| Crystal | Case | Functional | Remark | Nuclear quadrupole interaction constant C_Q(¹¹⁵In) [MHz] | Electric field gradient asymmetry parameter |
|---|---|---|---|---|---|
| amorphous In-Ga-Zn-O (In:Ga:Zn = 1:3:2) | In atom (bonded to 5 O; 3.99 Å from the defect) at an O vacancy (charge 0; the missing O was bonded to 1 In, 1 Ga and 1 Zn; nearest metals Ga at 1.4 Å, Zn at 1.6 Å, In at 2.4 Å, Ga at 3.1 Å and In at 3.4 Å) | DFT-r2SCAN | such values missed their lab check, which had only other elements; a learned potential made the glass | 192 | 0.81 |